{"formula": "bare Pd(111)", "case": "ordered monolayer of the phosphonic acid C10H6F17O3P (R-PO(OH)2 → RPO3H* + ½ H2, R = 1H,1H,2H,2H-perfluorodecyl), 2.54 molecules per nm², 1 per cell", "xc": "r²SCAN+rVV10 on rev-vdW-DF2 geometries", "remark": "not checked against measurements; r2SCAN+rVV10's magnetism here may be an artefact", "work function of the uncoated surface [eV]": 5.35}
{"formula": "bare Al(111) surface", "case": "ordered monolayer of the carboxylic acid C19H38O2 (R-COOH → RCOO* + ½ H2, R = octadecyl), 3.63 molecules per nm², 1 per cell", "xc": "BEEF-vdW on rev-vdW-DF2 geometries", "remark": "not checked against measurements", "work function of the uncoated surface [eV]": 4.29}
{"formula": "bare Ir(111) surface", "case": "ordered monolayer of the thiol C12H23F3S (R-SH → RS* + ½ H2, R = 12,12,12-trifluorododecyl), 3.14 molecules per nm², 1 per cell", "xc": "r²SCAN+rVV10 on rev-vdW-DF2 geometries", "remark": "not checked against measurements", "work function of the uncoated surface [eV]": 5.64}
{"formula": "bare RuO2(110)", "case": "ordered monolayer of the phosphonic acid C4H11O3P (R-PO(OH)2 → RPO3H* + H*, R = butyl, H* on a surface anion), 3.4 molecules per nm², 2 per cell", "xc": "rev-vdW-DF2", "remark": "not checked against measurements; r2SCAN+rVV10's magnetism here may be an artefact", "work function of the uncoated surface [eV]": 5.68}
{"formula": "bare Pt(111) surface", "case": "ordered monolayer of the thiol C11H25NS (R-SH → RS* + ½ H2, R = 11-aminoundecyl), 5 molecules per nm², 1 per cell", "xc": "optB88-vdW on rev-vdW-DF2 geometries", "remark": "not checked against measurements; noisy by about 0.05 eV", "work function of the uncoated surface [eV]": 5.99}
{"formula": "bare ZrN(100)", "case": "ordered monolayer of the phosphonic acid C6H7O3P (R-PO(OH)2 → RPO3H* + ½ H2, R = phenyl), 3.18 molecules per nm², 1 per cell", "xc": "optB88-vdW on rev-vdW-DF2 geometries", "remark": "not checked against measurements; noisy by about 0.05 eV", "work function of the uncoated surface [eV]": 2.70}
{"formula": "bare Au(111)", "case": "ordered monolayer of the amine C8H19N (R-NH2 → RNH2*, R = octyl), 3.92 molecules per nm², 2 per cell", "xc": "rev-vdW-DF2", "remark": "not checked against measurements; without the herringbone reconstruction", "work function of the uncoated surface [eV]": 5.50}
{"formula": "bare Mo(110)", "case": "ordered monolayer of the thiol C11H25NS (R-SH → RS* + ½ H2, R = 11-aminoundecyl), 4.09 molecules per nm², 2 per cell", "xc": "optB88-vdW on rev-vdW-DF2 geometries", "remark": "not checked against measurements; noisy by about 0.05 eV", "work function of the uncoated surface [eV]": 4.86}